Computed values

Compound	System	Theory	Remark	Bond length averaged over cation layer 1 counting inward from the face toward which the polarization points [Å]	Bond length averaged over cation layer 2 counting inward from the face toward which the polarization points [Å]
a free-standing (001) film of 2 cation layers cut from polar orthorhombic (Pca21) ZrO2	polar axis c, with 2 H2O taken up on each face and 1 × (H⁺ taken off on the positive face and H⁺ added on the negative face) per 27 Å² cell	r2SCAN+rVV10	not checked against measurements	2.150	2.147